Simulation summary

hydroxylated (0001) surface of α-Al<sub>2</sub>O<sub>3</sub> at a bridging OH coverage of 15.3 nm⁻², band of the bend of OH bonded to two Al (the lower in wavenumber of 2 such; 2 modes per cell) at the reacting site before the step O-H* + SiH2Cl2 → O-SiH2Cl* + HCl, simulation cell of 1.4 nm²; rev-vdW-DF2 (remark: such values missed their lab check in r2SCAN+rVV10; less sure, as it couples to atoms that were held); mean harmonic wavenumber weighted by IR intensity 778 cm⁻¹
amorphous SiO2 with 4.1 OH per nm², band of the O-H stretch of hydrogen-bonded OH bonded to Si (one mode per cell) at the reacting site after the step O-H* + O-HfCl3* → (O)2HfCl2* + HCl (earlier: HfCl4 binds at O-H and loses Cl as HCl), 1.5 nm² cell; rev-vdW-DF2 (remark: such values missed their lab check in r2SCAN+rVV10; one small patch, and a learned potential made the glass; the product may have lower forms); harmonic normal-mode frequency 3404 cm⁻¹
β-Si3N4(0001) with 6.0 NH2 and 6.0 NH per nm², band of the symmetric C-H stretch of CH2 bonded to C and Si (one mode per cell) at the reacting site after the step N-H* + Si(nPr)Cl3 → N-Si(nPr)Cl2* + HCl, 1.5 nm² cell; PBEsol (remark: such values missed their lab check in r2SCAN+rVV10; the product may have lower forms); harmonic normal-mode frequency 2924 cm⁻¹
Cl/Si(001)-(2×1), band of the Si-Cl stretch of Cl bonded to Si (one mode per cell) at the reacting site before the step H(g) + Cl* → HCl(g) (at a surface Si atom), simulation cell of 2.4 nm²; rev-vdW-DF2; harmonic normal-mode frequency 528 cm⁻¹
wurtzite gallium mononitride [No. 186], complex formed by Li at the Ga position and an interstitial H atom, charge -1, C3v symmetry, local vibrational mode: the 3rd highest of 6, mostly of atoms other than the defect's H and Li, in a phonon gap; PBEsol at r²SCAN's lattice (remark: its lab check passed, but had no case like this); mode frequency (harmonic) 492 cm⁻¹
2H-tungsten(IV) sulfide, complex formed by Cl at the S position and N at the S position, 2H polytype, at the measured lattice, charge 0, C3v symmetry, local vibrational mode: the highest of 3, 2-fold degenerate; PBEsol; mode frequency (harmonic) 625 cm⁻¹
baddeleyite-type hafnium(IV) oxide, complex formed by Nb at the Hf position and an interstitial H atom, charge 0, C1 symmetry, local vibrational mode: the 2nd highest of 3; PBEsol at r²SCAN's lattice; mode frequency (harmonic) 1183 cm⁻¹
otherwise H-covered Ge(001)-2×1, band of the symmetric Ge-H stretch of GeH3 bonded to Ge (one mode per cell) at the reacting site before the step GeH3* → GeH* + H2(g) (at the two atoms of one dimer (Ge-GeH3 and Ge-H)), 2.6 nm² cell; r²SCAN+rVV10; harmonic normal-mode frequency 2119 cm⁻¹; Morse-corrected vibrational frequency 2041 cm⁻¹; harmonic frequency of the deuterated isotopologue (D replacing H) 1502 cm⁻¹